BN in P63mc, inversion domain boundary of the type IDB* on (11-20), repeated every 30 Å | HSE06 on r²SCAN geometries (remark: not checked against measurements) | computed energy gap E_g of the pristine crystal (no fault) 6.521 eV
zinc monoxide (ZnO) in No. 186, growth-type intrinsic stacking fault (I1) on (0001), 3% out-of-plane compression, with work against the resulting constant stress counted in the energy, periodic array with 48 Å spacing | TASK on r²SCAN geometries (remark: not checked against measurements) | computed energy gap E_g of the pristine crystal (no fault) 2.303 eV
indium monophosphide (InP) in No. 186, growth-type intrinsic stacking fault (I1) on (0001), with a periodicity of 51 Å | DFT-r2SCAN (remark: not checked against measurements) | computed energy gap E_g of the pristine crystal (no fault) 1.100 eV